crystal & space group & system & theory & remark & result \\
\hline
(010) orthorhombic Nb$_2$AsP surface & Imm2 & film thickness 5.1 Å & WC & - & mean density of states in a window of roughly ±0.2 eV centred on E$_F$ 1.021 states/eV per atom \\
trigonal InAl$_2$N$_2$As & P3m1 & - & GGA-PBE & - & mean density of states in a window of roughly ±0.2 eV centred on E$_F$ 0.132 states/eV per atom \\
(100) orthorhombic WAl$_2$ surface & Cmmm & film thickness 5.5 Å & optB88-vdW & - & mean density of states in a window of roughly ±0.2 eV centred on E$_F$ 0.779 states/eV per atom \\
orthorhombic PtCu$_4$ & Immm & - & GGA-PBE & - & mean density of states in a window of roughly ±0.2 eV centred on E$_F$ 0.367 states/eV per atom \\
Sn2Si3C2Ge3 & R3m & (11-20) surface, 7.4 Å film & r²SCAN & - & mean density of states in a window of roughly ±0.2 eV centred on E$_F$ 0.254 states/eV per atom \\
(001) FeSi-type AlPt surface & - & film thickness 4.9 Å & r²SCAN & - & mean density of states in a window of roughly ±0.2 eV centred on E$_F$ 0.350 states/eV per atom \\
(11-20) hexagonal HfTi$_2$ surface & P-6m2 & film thickness 9.3 Å & GGA-PBEsol & - & mean density of states in a window of roughly ±0.2 eV centred on E$_F$ 1.556 states/eV per atom \\
Co2Cu & C2/m & - & RPBE & - & mean density of states in a window of roughly ±0.2 eV centred on E$_F$ 0.844 states/eV per atom; near-E$_F$ spin polarization -61.34 %; maximum local spin moment 1.655 μ_B \\
(001) cubic PdSbTe surface & P2$_1$3 & film thickness 10.0 Å & r²SCAN & - & mean density of states in a window of roughly ±0.2 eV centred on E$_F$ 0.409 states/eV per atom \\
(001) tetragonal MnGaGe surface & P4/nmm & film thickness 11.7 Å & GGA-PBE & - & mean density of states in a window of roughly ±0.2 eV centred on E$_F$ 0.503 states/eV per atom; maximum local spin moment 2.195 μ_B \\
(100) tetragonal ScNi$_2$Si$_2$ surface & I4/mmm & film thickness 5.7 Å & r²SCAN & - & mean density of states in a window of roughly ±0.2 eV centred on E$_F$ 0.669 states/eV per atom \\
(11-20) trigonal FeNiCu surface & P3m1 & film thickness 5.0 Å & GGA-PBEsol & - & mean density of states in a window of roughly ±0.2 eV centred on E$_F$ 0.911 states/eV per atom; near-E$_F$ spin polarization -57.13 %; maximum local spin moment 2.825 μ_B \\
rhombohedral VGe$_2$Sb & R3m & - & GGA-PBE & - & mean density of states in a window of roughly ±0.2 eV centred on E$_F$ 0.750 states/eV per atom; mean Fermi speed 2.508 10⁵ m/s \\
EuGe2-type CaSi$_2$ & P-3m1 & - & GGA-PBE & - & mean density of states in a window of roughly ±0.2 eV centred on E$_F$ 0.181 states/eV per atom; mean Fermi speed 6.348 10⁵ m/s \\
(100) monoclinic Nb$_2$W$_3$Mo$_2$ surface & C2/m & film thickness 9.9 Å & r²SCAN & - & mean density of states in a window of roughly ±0.2 eV centred on E$_F$ 0.707 states/eV per atom \\
(001) monoclinic NiFe surface & C2/m & film thickness 8.5 Å & GGA-PBEsol & - & mean density of states in a window of roughly ±0.2 eV centred on E$_F$ 0.910 states/eV per atom; near-E$_F$ spin polarization -62.45 %; maximum local spin moment 2.870 μ_B \\
(010) CrB-type YGe surface & - & film thickness 21.5 Å & GGA-PBE & - & mean density of states in a window of roughly ±0.2 eV centred on E$_F$ 0.545 states/eV per atom \\
(100) orthorhombic Ni$_4$GeSi surface & Pmn2$_1$ & film thickness 5.6 Å & LDA & - & mean density of states in a window of roughly ±0.2 eV centred on E$_F$ 0.637 states/eV per atom \\
NiAs-type SnCu & - & - & LDA & - & mean density of states in a window of roughly ±0.2 eV centred on E$_F$ 0.326 states/eV per atom; mean Fermi speed 11.76 10⁵ m/s \\
(101) tetragonal Zr$_2$Ir surface & I4/mcm & film thickness 6.4 Å & r²SCAN & - & mean density of states in a window of roughly ±0.2 eV centred on E$_F$ 1.042 states/eV per atom \\
CrSn2 & P6422 & (0001) surface, 9.9 Å film & LDA & - & mean density of states in a window of roughly ±0.2 eV centred on E$_F$ 0.871 states/eV per atom; near-E$_F$ spin polarization 11.56 %; maximum local spin moment 3.181 μ_B \\
VPtSi & - & film with its surfaces parallel to the (110) planes, approximately 8 Å thick, indexed in the unit cell of the ordered structure & GGA-PBEsol & - & mean density of states in a window of roughly ±0.2 eV centred on E$_F$ 0.814 states/eV per atom; near-E$_F$ spin polarization 31.44 %; maximum local spin moment 1.543 μ_B \\
(110) alpha-LiBi surface & - & film thickness 18.8 Å & r²SCAN & - & mean density of states in a window of roughly ±0.2 eV centred on E$_F$ 0.385 states/eV per atom \\
TaNb2C3 & I4/mmm & - & GGA-PBEsol & - & mean density of states in a window of roughly ±0.2 eV centred on E$_F$ 0.300 states/eV per atom \\
(100) tetragonal WTiO$_4$ surface & I-4m2 & film thickness 5.8 Å & r²SCAN & - & mean density of states in a window of roughly ±0.2 eV centred on E$_F$ 0.296 states/eV per atom \\
(100) tetragonal MnFeNi$_2$ surface & I-4m2 & film thickness 7.0 Å & GGA-PBEsol & not the ground state; doubtful & mean density of states in a window of roughly ±0.2 eV centred on E$_F$ 1.206 states/eV per atom; near-E$_F$ spin polarization -30.21 % \\
cubic BeOs$_2$Si & Fm-3m & - & GGA-PBEsol & - & mean density of states in a window of roughly ±0.2 eV centred on E$_F$ 0.515 states/eV per atom; mean Fermi speed 7.855 10⁵ m/s \\
WC-type NbN & P-6m2 & (11-20) surface, 10.3 Å film & GGA-PBE & - & mean density of states in a window of roughly ±0.2 eV centred on E$_F$ 0.477 states/eV per atom \\
trigonal AgIn & P3m1 & - & optB88-vdW & - & mean density of states in a window of roughly ±0.2 eV centred on E$_F$ 0.340 states/eV per atom; mean Fermi speed 10.26 10⁵ m/s \\
(10-10) rhombohedral TiNbRu$_4$Al$_2$ surface & R-3m & film thickness 6.2 Å & r²SCAN & - & mean density of states in a window of roughly ±0.2 eV centred on E$_F$ 0.588 states/eV per atom \\
(010) monoclinic TiMoPt$_2$Ni$_2$ surface & Cm & film thickness 6.8 Å & GGA-PBEsol & - & mean density of states in a window of roughly ±0.2 eV centred on E$_F$ 1.080 states/eV per atom \\
(11-20) trigonal MnFePt surface & P3m1 & film thickness 5.1 Å & LDA & doubtful: the differences between the cells may be largely numerical noise or rounding & mean density of states in a window of roughly ±0.2 eV centred on E$_F$ 1.475 states/eV per atom \\